First-principles data

* gaseous Ga(C5Me5)Me2, name: dimethyl(pentamethylcyclopentadienyl)gallium: r2SCAN-D4//ωB97X-D3(BJ) (remark: not checked against measurements) vertical ionisation energy (VIE) 7.06 eV, first adiabatic ionization energy (cation relaxes to a rearranged structure) 6.58 eV, adiabatic electron affinity including structural rearrangement of the anion 0.21 eV, vertical detachment energy of the rearranged anion 1.13 eV
* diamond cubic Si, complex of Au on a lattice site and an interstitial C atom (Au_{Si}–C_{i}), charge 0, spin 3/2, about Cs symmetry, nucleus: Au with 5 Si at 2.48 to 2.64 Å, part of the defect, 3.57 Å from the atom with the most spin: r2SCAN on HSE06 geometries (remark: a state with opposed spins is lower; the ground state is unsure) Voronoi spin population of the atom 0.279 electrons
* ZrO2 with the tetragonal P42/nmc structure, on a (011) polar-phase template at -2% epitaxial strain, each phase in its own minimum-energy orientation: r2SCAN+rVV10 average dynamical charge of Zr, Born (transverse) 5.47 e, average dynamical charge of O, Born (transverse) -2.74 e
* CH3C(O)2CHC(CH3)O adsorbed on Rh(111): RPBE//rev-vdW-DF2 (remark: the same calculation in rev-vdW-DF2 missed its lab check) ΔE_form with CH4, H2O and H2 gases as the energy reference 8.06 eV
* Pbcn HfO2 (111) slab in vacuum (5 cation layers), O exchanged for NH on both surfaces at 2 per 48 Å² each, indexed to lattice parameters 4.9, 5.7 and 5.2 Å: r2SCAN+rVV10 (remark: not checked against measurements; it may have no barrier to the lower form; sensitive to the arrangement of H; only metastable) absolute vacuum-level difference between the two surfaces 0.34 eV, ΔIP vs. bare film (bulk VBM reference, mean of both surfaces) -0.94 eV
* amorphous In-Zn oxide (In:Zn = 1:3), O atom (bonded to 2 In and 1 Zn; 3.89 Å from the defect) at an O vacancy holding one H (charge +1; as H on metal; the missing O was bonded to 1 In and 3 Zn; nearest metals Zn at 1.9 Å, In at 2.1 Å, Zn at 2.3 Å, Zn at 2.8 Å and Zn at 3.2 Å): r2SCAN meta-GGA (remark: such values missed their lab check; a learned potential made the glass; the sign means little, as η is near 1) ¹⁷O C_Q 3.83 MHz, asymmetry parameter of the nuclear quadrupole interaction 0.94
* interstitial hydrogen in amorphous InGaZnO4 quenched at 270 K/ps, structure 3, 168 atoms per cell: HSE06 (relaxed in HSE06) + transition-state theory with r2SCAN prefactors (remark: a learned potential made the glass; the activation energy is too high, to judge by measurements) lg(D / cm² s⁻¹) at 100 °C for q = +1 -22.5, lg(D / cm² s⁻¹) at 200 °C for q = +1 -17.9, lg(D / cm² s⁻¹) at 300 °C for q = +1 -15.0, lg(D / cm² s⁻¹) at 400 °C for q = +1 -12.9
* Ag_6 adsorbed on pristine β-Si3N4(0001), unreacted with the surface: HSE06+D3(BJ)//r2SCAN+rVV10 (remark: the same calculation in r2SCAN+rVV10 missed its lab check; the surface is metastable, as it has a lower form; the flat form isn't level) energy of the heaped or upright form less the flat-lying form 0.24 eV
* amorphous In-Ga-Zn-O (In:Ga:Zn = 5:1:3), In atom (bonded to 5 O; to 6 O without the defect; 2.47 Å from the defect) at an O vacancy (charge +2; the missing O was bonded to 2 In and 1 Zn; nearest metals Zn at 2.0 Å, In at 2.4 Å, In at 2.5 Å, In at 3.4 Å and In at 3.5 Å): r2SCAN meta-GGA (remark: such values missed their lab check, which had only other elements; a learned potential made the glass) ¹¹⁵In NMR quadrupolar coupling parameter C_Q 302 MHz, asymmetry parameter of the nuclear quadrupole interaction 0.28
* the gas-phase ion-pair formation e⁻ + SnMe4 → SnMe3⁺ + CH3⁻ + e⁻: r2SCAN-D4//ωB97X-D3(BJ) (remark: not checked against measurements) 0 K thermochemical limit for the reaction 9.23 eV
* monoclinic P21/c Hf0.5Zr0.5O2 with 6.25% cation-site Be doping and 3.12% of O sites vacant for charge compensation, zero stress, one Hf15Zr15Be2O62 special quasirandom structure (SQS): r2SCAN meta-GGA ⟨ε^S⟩, static relative permittivity 17.4, smallest principal static relative permittivity, strain-clamped 15.0, intermediate principal value of the clamped static dielectric tensor 18.0, largest eigenvalue of the static dielectric tensor at fixed strain 19.2
* alpha-cristobalite SiO2 (101) surface carrying 4.9 × 10¹⁴ single silanols/cm², band of the skeletal bend at N bonded to two C and Hf (mixed with the Hf-N stretch of N bonded to two C and Hf; rock of CH3 bonded to N; one mode per cell) at the reacting site before the step O-Hf(C5H5)(NMe2)2* → O-HfH(C5H5)(NMe2)* + MeN=CH2 (earlier: HfCp(NMe2)3 binds at O-H and loses NMe2 as HNMe2), 1.6 nm² supercell: r2SCAN+rVV10 (remark: not checked against measurements) infrared intensity per cell for polarization perpendicular to the surface 0.3 km/mol
* gaseous YCl2I, name: dichloroiodoyttrium: ωB97M-V without VV10//ωB97X-D3(BJ) magnitude of the dipole moment 0.05 D
* the reaction SiH2Cl* → SiHCl* + H* on Si-terminated C49-TiSi2(021) (axes a < c < b): harmonic transition-state theory on r2SCAN+rVV10//rev-vdW-DF2 (remark: the same calculation in rev-vdW-DF2 missed its lab check on barriers; the barrier may be too low, as DFT didn't follow the whole path) log10 k_fwd (s⁻¹) at 200 °C 7.1, log10 k_fwd (s⁻¹) at 300 °C 8.2, log10 k_fwd (s⁻¹) at 400 °C 8.9, common logarithm of the rate constant of the back reaction in s⁻¹ per site, at 300 °C and unit coverages 5.4
* cleavage of the Ge-H bond in GeH(GeH3)2-H (Ge cluster model) by aqueous HF2⁻, extra explicit H2O: 3, etchant: 1 mol/L, pathway: direct, no adduct: LC-ωPBE-D3(BJ)/SMD//B3LYP-D4 (remark: this method missed its lab check) reactant-complex free energy at 25 °C, referenced to the free reactants 27.7 kJ mol⁻¹, Gibbs free energy of activation for Ge–F bond formation, Ge–H bond cleavage and H transfer at 25 °C relative to the separated reactants 140.8 kJ mol⁻¹, Gibbs free energy change from the separated reactants to the product complex at 25 °C 29.9 kJ mol⁻¹
* the reaction MoOCl4* → MoOCl3* + Cl* on Mo(110) precovered with 8.0 Cl per nm², 1.12 nm² cell: harmonic transition-state theory on r2SCAN+rVV10//rev-vdW-DF2 (remark: the same calculation in rev-vdW-DF2 missed its lab check on clean surfaces' barriers; the layer rearranges into a higher form than its reference, and a lower one may exist; any barrier to entering the layer is left out; only an estimate, as no saddle converged; may be too fast, as any rise to the separated fragments isn't counted) log10 of the probability of reaction per impinging gas molecule at 300 °C, provided the layer does not block it 0.0